Calculated properties

As measured, MnS (amorphous) has a formation enthalpy of -51.1 kcal/mol (298 K, precipitated, pink). Within LDA, rhombohedral manganese(II) sulfide (MnS) (No. 166) (remark: doubtful: it includes the strain energy of another functional's geometry) is found to have a formation energy from the elements of -0.3 eV atom⁻¹.
Within PBE, an atomically thin sheet of titanium diselenide (TiSe₂) is found to have a formation energy from the elements of -1.1 eV atom⁻¹.
rhombohedral Fe₃AsO₇ (No. 160) was studied in PBE, where its formation energy from the elements equals -1.1 eV atom⁻¹.
Sc3GaN4 (Pmmm) was studied in MACE-MPA-0 (machine-learned potential), where its formation energy from the elements equals -1.4 eV atom⁻¹.
orthorhombic CuBiSeCl₂ (No. 63) was studied in r2SCAN+D3(BJ), where its formation energy from the elements equals -0.7 eV atom⁻¹.
Within PBEsol, hexagonal Pd₃Ir₃GeSi₂ (No. 174) is found to have a formation energy from the elements of -0.5 eV atom⁻¹.
hexagonal ordered Sc₀.₅Al₀.₅N (No. 187) was studied in r2SCAN, where its formation energy from the elements equals -1.6 eV atom⁻¹.
tetragonal Cu₂CaSnSe₄ (No. 121) was studied in MACE-MPA-0 (machine-learned potential), where its formation energy from the elements equals -0.6 eV atom⁻¹.
orthorhombic Ti₅TaO₁₀ (No. 38) was studied in PBE (remark: doubtful: it includes the strain energy of another functional's geometry), where its formation energy from the elements equals -2.8 eV atom⁻¹.
Within SCAN, tetragonal YSc₂N₃ (No. 123) (remark: doubtful: it includes the strain energy of another functional's geometry) is found to have a formation energy from the elements of -2.1 eV atom⁻¹.
Within PBEsol, tetragonal ordered Cd₀.₅Hg₀.₅Se (No. 115) is found to have a formation energy from the elements of -0.4 eV atom⁻¹.
Within LAK, tetragonal Pd₂NiSi₆ (No. 139) (remark: doubtful: it includes the strain energy of another functional's geometry) is found to have a formation energy from the elements of 0.0 eV atom⁻¹.